[DFT (PBEsol)] ScInN₂ (space group R3̄m, #166), (112̄0) slab, 4.9 Å thin film (remark: doubtful: it includes the strain energy of another functional's geometry): specific surface energy = 2.35 J m-2
[PET-OMat-S (machine-learned potential)] zinc blende gallium arsenide (space group F4̄3m, #216), neutral Ga monovacancy, supercell of 32 atoms, under arsenic-rich conditions: formation enthalpy = 2.29 eV
[HSE06 hybrid DFT] B1 lithium chloride, (001) slab, 15.4 Å thin film: IP = 8.06 eV
[DFT (PBE)] Pb₃Br₄Cl₂, sheet: average nearest-neighbor distance ⟨d_NN⟩ = 2.995 Å, thickness t measured between outermost atomic centres = 3.379 Å, a = 7.698 Å, length of lattice vector b = 13.33 Å, Br–neighbour distance averaged over the 3 closest atoms = 3.078 Å, Cl–neighbour distance averaged over the 3 closest atoms = 2.938 Å
[PBE+D3(BJ)] Hf3S2Se3Te (space group P3m1), neutral Te vacancy, 36-atom cell (remark: doubtful): density of states N(E) averaged over approximately E_F ± 0.4 eV = 0.254 states/eV per atom
[r2SCAN+rVV10] cesium hexafluorosilicate (space group Fm3̄m, #225), neutral interstitial Cu atom, 36-atom supercell: total magnetization of the cell = 1 μ_B, maximum local spin moment = 0.322 μ_B
[vdW-DF-C09] wolframite-type manganese molybdate, In replacing Mn, 1 of 4 replaced (remark: not the ground state): total magnetization of the cell = 14 μ_B, maximum local spin moment = 4.179 μ_B
[PBE+D3(BJ)] tetradymite-type Bi₂SeTe₂, sheet, 2 ML: IP = 5.09 eV
[DFT (PBE)] In₂Al₃As₄Sb (space group Cm, #8): atomic volume = 27.2 Å^3/atom
[non-SCC DFTB (tight binding)] low cristobalite (silica), (100) slab, 12.7 Å thin film: specific surface energy = 1.11 J m-2; vs lab value: SiO2 (phase not stated): mean surface energy 0.287 J/m² (surface free energy in vacuo)
[WC] RuCuAl4 (space group P4/nmm), (100) surface, 8.3 Å film: density of states N(E) averaged over approximately E_F ± 0.2 eV = 0.392 states/eV per atom
[PW91] cubic cesium iodide, neutral I monovacancy, 32-atom supercell (remark: doubtful): total magnetization of the cell = 0.001 μ_B, maximum local spin moment = 0.000 μ_B
[RPBE] AgAl₃ (space group P4/mmm, #123), neutral interstitial C atom, biaxial ε_∥ = -1% on (001), 32 atoms/cell: density of states N(E) averaged over approximately E_F ± 0.4 eV = 0.305 states/eV per atom
[DFT (PBEsol)] NaBaPbReO₆ (space group F4̄3m, #216): ω_max(Γ) of the simulation cell = 836.3 cm⁻¹
[WC] InAlPSb (space group P3m1), (11-20) surface, 8.5 Å film: electron affinity = 4.04 eV
[DFT (PBEsol)] Pt₂GeSi (space group Pmn2₁, #31): a = 3.638 Å, length of lattice vector b = 5.707 Å, unit-cell parameter c = 5.982 Å, crystal density = 13.13 g/cm³, average nearest-neighbor distance ⟨d_NN⟩ = 2.458 Å, shortest interatomic distance = 2.420 Å